DFT results

We ran DFT-PBE on SrUAu₆Si₂ (P4mm, No. 99) and found that its V/N is 21.2 Å³/atom.
We ran DFT-r2SCAN on Zr₃Ni₇B₂ (R-3m, No. 166) and found that its V/N is 12.1 Å³/atom.
We ran DFT-r2SCAN on PbW₂O₇ (I4/mmm, No. 139) and found that its V/N is 12.8 Å³/atom.
When Cs₂Ta₃I₆Cl₃ (R-3, No. 148) is calculated with rev-vdW-DF2, the V/N is 39.2 Å³/atom.